Simulation summary

Within Stillinger-Weber (force field), Zn2SSe (Cm, No. 8) is found to have a bulk modulus of 81 GPa.
Within SevenNet-l3i5 (machine-learned potential), BaCa4Si3 (P4/mmm, No. 123) is found to have a bulk modulus of 38 GPa.
LaLi2Al3 (P6/mmm, No. 191) was studied in GGA-PBEsol, where its bulk modulus equals 57 GPa.
As measured, LiBr (Fm-3m) has a bulk modulus of 24.3 GPa (isothermal, static compression). LiBr (P63/mmc, No. 194) was studied in GGA-PBEsol, where its bulk modulus equals 29 GPa.
Within PET-OMAD-S (machine-learned potential), filled skutterudite LaRu4As12 (Im-3, No. 204) is found to have a bulk modulus of 123 GPa.
KLiTa2O6 (Pmm2, No. 25) was studied in MACE-MPA-0 (machine-learned potential), where its bulk modulus equals 139 GPa.
SnSiO4 (Cmmm, No. 65) was studied in LDA+U, where its bulk modulus equals 248 GPa.
Within MACE-MPA-0 (machine-learned potential), L10 FePd (P4/mmm) is found to have a bulk modulus of 168 GPa.
Within MACE-MPA-0 (machine-learned potential), PdGeAs (F-43m, No. 216) is found to have a bulk modulus of 83 GPa.
NaLi2F3 (Immm, No. 71) was studied in SevenNet-l3i5 (machine-learned potential), where its bulk modulus equals 54 GPa.
Within EAM (force field), PtAgCu2 (Pmm2, No. 25) is found to have a bulk modulus of 121 GPa.
MgCd2Zn3O6 (Cm, No. 8) was studied in MACE-MPA-0 (machine-learned potential), where its bulk modulus equals 105 GPa.
Cs2SeBr6 (Fm-3m, No. 225) was studied in GGA-PBEsol, where its bulk modulus equals 12 GPa.
Measurements on HgTe (F-43m) find a bulk modulus of 43 GPa (zincblende). Within WC, zinc blende HgTe is found to have a bulk modulus of 42 GPa.
Within EAM (force field), Fe2PtPd (Pmmm) is found to have a bulk modulus of 187 GPa.
Ag6GaSb (P-6m2, No. 187) was studied in PET-OMAD-S (machine-learned potential), where its bulk modulus equals 95 GPa.